[PBE+U] CaNi₃O₁₂Pt₄ (Im3̄): calculated gap between filled and empty bands at the mesh's k-points, which can be wider than the band gap (0 if under 0.1 eV) = 0.36 eV